YAlCO (R-3m) | B1WC | calculated E$_{g}$ (direct): 2.046 eV
orthorhombic Ge$_{3}$SeTe$_{2}$ (Pmmn, orthorhombic), +2.4% uniaxial strain along [100] | r²SCAN | lattice parameter along the a axis: 4.256 Å | b-axis length: 12.33 Å | length of lattice vector c: 6.028 Å | ρ$_{calc}$: 5.798 g/cm³ | average distance from each atom to its closest neighbor: 2.728 Å | average transverse strain: -0.160 %
orthorhombic MnCrSb$_{2}$O$_{8}$ (Cmmm, orthorhombic), +2.25% shear strain between [010] and [100] | HSE06 | net magnetic moment μ: 0.58 μ_B/atom
NbSn2Se2Te4 (P3m1) | r2SCAN+rVV10 | formation energy from the elements: -0.21 eV atom⁻¹
tetragonal strontium zinc indium germanide (SrZn$_{2}$InGe) (I4mm, tetragonal), on the lattice of SrMg2InGe | WC | average DOS within approximately ±0.2 eV of the Fermi level: 0.231 states/eV per atom
MgSc5Cu3Ni3 (Imm2) | MS-B86bl | average DOS within approximately ±0.4 eV of the Fermi level: 0.640 states/eV per atom
Hf3IrPdIn3 (P-6), -2% biaxial strain in the (11-20) plane | r²SCAN (remark: doubtful) | strain energy per atom: 10.30 meV per atom
orthorhombic intermetallic FeCo$_{3}$Ni$_{4}$ (Immm, orthorhombic) | OFR2 | net magnetic moment μ: 1.29 μ_B/atom
rhombohedral InLi$_{2}$AsI$_{6}$ (R$\bar{3}$, rhombohedral) | PBE0 | calculated E$_{gap}$: 2.67 eV
orthorhombic SnHgLi$_{2}$S$_{2}$Te$_{2}$ (Fmm2, orthorhombic) | GGA-PBEsol (remark: doubtful: it relaxed to a cell whose proportions differ from the given one's by over 8%) | mean atomic volume: 26.7 A^3/atom
antiperovskite SnCa$_{3}$O (Pm$\bar{3}$m, cubic) | HSE06 | calculated E$_{g}$ (direct): 0.436 eV
triclinic zinc copper aluminum selenide (ZnCu$_{2}$Al$_{2}$Se$_{6}$) (P1, triclinic) | r²SCAN | ρ$_{calc}$: 4.753 g/cm³ | average distance from each atom to its closest neighbor: 2.374 Å | lattice parameter along the a axis: 6.728 Å | b-axis length: 6.729 Å | length of lattice vector c: 7.451 Å | mean radius of the first coordination shell around the selenium site: 2.404 Å